Relaxed structures from a DFT study of these cases:
- the reaction Mn(N2H4)* + N2H4(g) → Mn(N2H4)2* at a top Mn atom (originally bonded to 5 Cl) on MnCl2(10-14)
- the reaction Mn(N2H4)2* + 2 Cl* → Mn vacancy + MnCl2(N2H4)2(g) at a top Mn atom (originally bonded to 5 Cl) on MnCl2(10-14)
- the reaction Mn* + 2 Cl* → Mn vacancy + MnCl2(g) at a top Mn atom (originally bonded to 5 Cl) on MnCl2(10-14)
- the reaction Mn* + 2 Cl* + 2 N2H4(g) → Mn vacancy + MnCl2(N2H4)2(g) at a top Mn atom (originally bonded to 5 Cl) on MnCl2(10-14)
- the etch reaction MnCl2(s) + 2 N2H4(g) → MnCl2(N2H4)2(g) of bulk MnCl2 (R-3m)
- a top Mn atom (originally bonded to 5 Cl) carrying 1 N2H4 on MnCl2(10-14)
- a top Mn atom (originally bonded to 5 Cl) carrying 2 N2H4 on MnCl2(10-14)

They can include metastable forms and reference structures, such as a clean host or a free molecule. Learned potentials proposed many of the starting structures, and made any amorphous part.

A slab (48 Cl, 8 H, 24 Mn and 4 N atoms, net moment 120 μB), relaxed in r2SCAN+rVV10 with the first 18 atoms held:
84
Lattice="13.1473 0 0 5.2802 12.0403 0 0 0 27.5" pbc="T T F"
Cl 13.055 0.14 6
Cl 2.979 2.147 6
Cl 6.051 4.154 6
Cl 9.121 6.161 6
Cl 12.193 8.168 6
Cl 15.264 10.174 6
Cl 8.175 0.903 6.336
Cl 11.246 2.909 6.336
Cl 14.317 4.916 6.336
Cl 4.241 6.923 6.336
Cl 7.312 8.93 6.336
Cl 10.383 10.937 6.336
Mn 10.707 0.38 6.488
Mn 13.779 2.386 6.488
Mn 3.703 4.393 6.488
Mn 6.774 6.4 6.488
Mn 9.845 8.407 6.488
Mn 12.916 10.414 6.488
Mn 8.019 1.136 8.804
Mn 11.111 3.128 8.825
Cl 8.63 3.59 8.848
Mn 14.174 5.152 8.844
Mn 4.075 7.184 8.846
Mn 7.135 9.183 8.843
Mn 10.213 11.179 8.823
Cl 10.531 0.654 8.934
Cl 5.543 1.595 8.864
Cl 13.601 2.653 8.93
Cl 3.522 4.676 8.922
Cl 11.682 5.567 8.89
Cl 6.584 6.692 8.921
Cl 14.747 7.584 8.9
Cl 9.647 8.697 8.921
Cl 4.67 9.632 8.904
Cl 12.73 10.703 8.92
Cl 7.731 11.633 8.894
Cl 7.952 1.257 11.352
Mn 5.467 1.682 11.415
Cl 2.992 2.173 11.411
Cl 11.02 3.214 11.406
Mn 8.542 3.725 11.371
Cl 6.064 4.177 11.367
Cl 14.107 5.229 11.409
Mn 11.649 5.677 11.443
Cl 9.128 6.172 11.386
Cl 4.028 7.243 11.398
Cl 12.173 8.133 11.371
Cl 7.078 9.275 11.393
Cl 15.242 10.109 11.441
Cl 10.177 11.286 11.359
Mn 14.706 7.704 11.506
Mn 4.561 9.743 11.483
Mn 7.671 11.71 11.451
Cl 13.082 0.175 11.653
H 10.493 0.453 12.646
N 10.168 0.415 13.611
H 9.293 0.94 13.644
Mn 5.948 4.399 13.815
Mn 9.025 6.378 13.838
Mn 12.017 8.434 13.812
Cl 5.455 1.9 13.945
Mn 2.959 2.412 13.865
Cl 8.493 3.792 13.909
Cl 11.483 5.82 13.947
Cl 4.467 9.806 13.946
Cl 7.867 11.872 13.946
Cl 14.462 7.83 14.018
Cl 12.62 10.705 14.115
H 11.176 2.066 14.244
Mn 0.081 0.186 14.303
Cl 3.628 4.69 14.3
Mn 15.059 10.336 14.289
N 11.165 1.062 14.426
Cl 6.71 6.589 14.432
Cl 9.686 8.615 14.394
Cl 13.899 2.583 14.699
H 10.862 0.903 15.391
H 7.18 10.438 16.055
H 5.85 9.58 16.34
N 5.549 11.548 16.376
Cl 15.452 10.91 16.526
N 6.38 10.378 16.681
H 17.749 11.303 16.688
H 0.581 0.232 17.019

A slab (48 Cl, 8 H, 24 Mn and 4 N atoms, net moment 120 μB), relaxed in r2SCAN+rVV10 with the first 18 atoms held:
84
Lattice="13.1473 0 0 5.2802 12.0403 0 0 0 27.5" pbc="T T F"
Cl 13.055 0.14 6
Cl 2.979 2.147 6
Cl 6.051 4.154 6
Cl 9.121 6.161 6
Cl 12.193 8.168 6
Cl 15.264 10.174 6
Cl 8.175 0.903 6.336
Cl 11.246 2.909 6.336
Cl 14.317 4.916 6.336
Cl 4.241 6.923 6.336
Cl 7.312 8.93 6.336
Cl 10.383 10.937 6.336
Mn 10.707 0.38 6.488
Mn 13.779 2.386 6.488
Mn 3.703 4.393 6.488
Mn 6.774 6.4 6.488
Mn 9.845 8.407 6.488
Mn 12.916 10.414 6.488
Mn 8.017 1.136 8.801
Mn 11.112 3.127 8.823
Cl 8.629 3.589 8.845
Mn 14.177 5.154 8.844
Mn 4.077 7.185 8.848
Mn 7.134 9.182 8.846
Mn 10.212 11.176 8.824
Cl 10.53 0.654 8.933
Cl 5.54 1.592 8.86
Cl 13.602 2.655 8.93
Cl 3.524 4.677 8.922
Cl 11.685 5.567 8.89
Cl 6.585 6.692 8.922
Cl 14.75 7.585 8.902
Cl 9.647 8.696 8.922
Cl 4.671 9.631 8.913
Cl 12.728 10.702 8.92
Cl 7.731 11.63 8.9
Cl 7.948 1.255 11.344
Mn 5.466 1.68 11.409
Cl 2.991 2.172 11.401
Cl 11.021 3.212 11.403
Mn 8.541 3.724 11.366
Cl 6.062 4.175 11.364
Cl 14.111 5.231 11.41
Mn 11.652 5.677 11.443
Cl 9.131 6.169 11.381
Cl 4.031 7.241 11.403
Cl 12.178 8.132 11.37
Cl 7.078 9.275 11.401
Cl 15.248 10.109 11.442
Cl 10.176 11.284 11.362
Mn 14.71 7.707 11.511
Mn 4.562 9.738 11.5
Mn 7.674 11.706 11.461
Cl 13.083 0.179 11.644
H 10.456 0.462 12.63
N 10.142 0.427 13.598
H 9.26 0.939 13.637
Mn 2.955 2.415 13.848
Mn 5.952 4.392 13.812
Mn 9.031 6.373 13.833
Mn 12.024 8.432 13.811
Cl 5.454 1.895 13.938
Cl 8.497 3.781 13.903
Cl 11.488 5.812 13.946
Cl 14.467 7.839 14.024
Cl 4.465 9.824 13.962
Cl 7.853 11.89 13.959
Cl 12.618 10.706 14.116
H 11.128 2.099 14.212
Mn 13.193 0.233 14.265
Cl 3.632 4.682 14.312
Mn 15.06 10.353 14.308
N 11.137 1.095 14.399
Cl 6.718 6.577 14.422
Cl 9.695 8.608 14.387
Cl 13.877 2.625 14.656
H 10.845 0.934 15.367
H 5.91 10.619 16.293
N 5.577 11.58 16.325
Cl 15.442 10.987 16.525
H 17.817 11.495 16.793
H 2.122 0.109 16.87
H 0.998 1.229 17.108
N 1.189 0.24 17.253

A slab (48 Cl, 8 H, 24 Mn and 4 N atoms, net moment 120 μB), relaxed in r2SCAN+rVV10 with the first 18 atoms held:
84
Lattice="13.1473 0 0 5.2802 12.0403 0 0 0 27.5" pbc="T T F"
Cl 13.055 0.14 6
Cl 2.979 2.147 6
Cl 6.051 4.154 6
Cl 9.121 6.161 6
Cl 12.193 8.168 6
Cl 15.264 10.174 6
Cl 8.175 0.903 6.336
Cl 11.246 2.909 6.336
Cl 14.317 4.916 6.336
Cl 4.241 6.923 6.336
Cl 7.312 8.93 6.336
Cl 10.383 10.937 6.336
Mn 10.707 0.38 6.488
Mn 13.779 2.386 6.488
Mn 3.703 4.393 6.488
Mn 6.774 6.4 6.488
Mn 9.845 8.407 6.488
Mn 12.916 10.414 6.488
Mn 8.017 1.126 8.802
Mn 11.116 3.123 8.823
Cl 8.632 3.581 8.848
Mn 14.185 5.152 8.844
Mn 4.077 7.176 8.849
Mn 7.141 9.175 8.844
Mn 10.223 11.172 8.824
Cl 10.531 0.65 8.936
Cl 5.543 1.589 8.863
Cl 13.605 2.653 8.933
Cl 3.53 4.668 8.924
Cl 11.691 5.563 8.895
Cl 6.587 6.686 8.924
Cl 14.753 7.584 8.904
Cl 9.654 8.692 8.923
Cl 4.675 9.622 8.916
Cl 12.735 10.692 8.921
Cl 7.739 11.627 8.895
Cl 7.949 1.249 11.348
Mn 5.465 1.674 11.412
Cl 2.992 2.172 11.411
Cl 11.021 3.213 11.405
Mn 8.538 3.718 11.369
Cl 6.061 4.169 11.365
Cl 14.114 5.236 11.411
Mn 11.654 5.679 11.447
Cl 9.13 6.164 11.384
Cl 4.039 7.237 11.401
Cl 12.181 8.133 11.372
Cl 7.083 9.274 11.399
Cl 15.249 10.114 11.443
Cl 10.18 11.278 11.36
Mn 7.679 11.707 11.447
Mn 14.719 7.71 11.512
Mn 4.562 9.737 11.507
Cl 13.092 0.174 11.646
H 10.491 0.444 12.631
N 10.17 0.421 13.597
H 9.297 0.948 13.626
Mn 5.944 4.402 13.813
Mn 9.029 6.374 13.837
Mn 12.029 8.435 13.809
Cl 5.45 1.899 13.941
Mn 2.952 2.421 13.857
Cl 8.495 3.78 13.902
Cl 7.86 11.877 13.948
Cl 11.488 5.814 13.95
Cl 14.471 7.841 14.028
Cl 4.468 9.828 13.966
Cl 12.628 10.708 14.119
H 11.194 2.077 14.192
Mn 13.221 0.172 14.296
Cl 3.622 4.692 14.301
Mn 15.072 10.348 14.302
N 11.171 1.078 14.398
Cl 6.72 6.58 14.422
Cl 9.702 8.607 14.408
Cl 13.895 2.583 14.708
H 10.863 0.946 15.365
H 7.286 10.728 16.191
N 5.525 11.648 16.423
Cl 15.423 10.989 16.532
N 6.426 10.559 16.701
H 17.731 11.326 16.671
H 0.451 0.431 16.988
H 6.643 10.536 17.691

A slab (48 Cl, 8 H, 24 Mn and 4 N atoms, net moment 120 μB), relaxed in r2SCAN+rVV10 with the first 18 atoms held:
84
Lattice="13.1473 0 0 5.2802 12.0403 0 0 0 27.5" pbc="T T F"
Cl 13.055 0.14 6
Cl 2.979 2.147 6
Cl 6.051 4.154 6
Cl 9.121 6.161 6
Cl 12.193 8.168 6
Cl 15.264 10.174 6
Cl 8.175 0.903 6.336
Cl 11.246 2.909 6.336
Cl 14.317 4.916 6.336
Cl 4.241 6.923 6.336
Cl 7.312 8.93 6.336
Cl 10.383 10.937 6.336
Mn 10.707 0.38 6.488
Mn 13.779 2.386 6.488
Mn 3.703 4.393 6.488
Mn 6.774 6.4 6.488
Mn 9.845 8.407 6.488
Mn 12.916 10.414 6.488
Mn 8.008 1.126 8.798
Mn 11.114 3.121 8.822
Cl 8.629 3.582 8.848
Mn 14.183 5.151 8.842
Mn 4.077 7.173 8.849
Mn 7.138 9.18 8.844
Mn 10.215 11.173 8.827
Cl 10.525 0.65 8.934
Cl 5.535 1.588 8.864
Cl 13.604 2.653 8.931
Cl 3.528 4.669 8.924
Cl 11.691 5.561 8.896
Cl 6.586 6.69 8.925
Cl 14.754 7.583 8.906
Cl 9.647 8.692 8.923
Cl 4.67 9.619 8.917
Cl 12.728 10.691 8.92
Cl 7.733 11.63 8.902
Cl 7.941 1.249 11.341
Mn 5.456 1.672 11.417
Cl 2.99 2.177 11.41
Cl 11.013 3.209 11.405
Mn 8.53 3.718 11.369
Cl 6.053 4.169 11.374
Cl 14.115 5.233 11.41
Cl 9.13 6.162 11.38
Cl 4.039 7.24 11.408
Cl 12.182 8.124 11.368
Cl 7.074 9.28 11.406
Cl 10.175 11.273 11.363
Mn 11.654 5.672 11.451
Mn 14.717 7.706 11.516
Mn 4.562 9.737 11.509
Cl 15.247 10.109 11.452
Mn 7.676 11.714 11.46
Cl 13.074 0.178 11.621
H 10.424 0.445 12.631
N 10.116 0.419 13.601
H 9.23 0.923 13.638
Mn 5.94 4.38 13.824
Mn 9.024 6.365 13.829
Mn 12.017 8.428 13.803
Cl 5.459 1.885 13.941
Mn 2.95 2.401 13.867
Cl 8.497 3.778 13.905
Cl 11.485 5.812 13.953
Cl 14.47 7.843 14.033
Cl 4.467 9.859 13.979
Cl 7.828 11.905 13.956
Cl 12.612 10.7 14.123
Mn 13.185 0.267 14.234
H 11.092 2.104 14.188
Cl 3.625 4.667 14.341
Mn 15.053 10.346 14.314
N 11.109 1.104 14.388
Cl 6.713 6.567 14.432
Cl 9.685 8.602 14.373
Cl 13.826 2.67 14.548
H 10.824 0.957 15.36
N 5.458 11.687 16.334
H 6.095 10.896 16.374
Cl 15.402 10.989 16.545
H 17.669 11.333 16.568
H 13.558 1.536 16.943
N 0.643 0.614 17.297
H 13.294 0.479 18.172

A molecule (2 Cl, 8 H, 1 Mn and 4 N atoms, net moment 5 μB), relaxed in r2SCAN+rVV10:
15
pbc="F F F"
Mn -0.576 -0.909 1.182
Cl -2.503 0.071 1.844
Cl 0.899 -2.601 1.449
N 0.644 0.94 0.912
N -0.207 1.897 0.254
H 1.089 1.317 1.745
H 1.363 0.663 0.249
H -1.083 1.902 0.773
H 0.202 2.824 0.297
N -0.577 -0.837 -1.048
N 0.796 -0.967 -1.461
H -0.872 0.113 -1.262
H -1.195 -1.489 -1.525
H 1.171 -1.764 -0.952
H 0.851 -1.159 -2.456

A molecule (2 Cl, 8 H, 1 Mn and 4 N atoms, net moment 5 μB), relaxed in r2SCAN+rVV10:
15
pbc="F F F"
Mn -0.032 1.087 1.063
Cl -0.367 0.907 3.27
Cl 0.167 2.393 -0.805
N -1.772 -0.07 0.245
N -1.391 -0.58 -1.047
H -2.606 0.513 0.203
H -1.981 -0.856 0.852
H -2.211 -0.875 -1.566
H -0.981 0.214 -1.537
N 1.355 -0.523 0.432
N 2.461 -0.039 -0.355
H 1.739 -1.01 1.235
H 0.767 -1.173 -0.091
H 2.743 -0.749 -1.022
H 2.109 0.76 -0.877
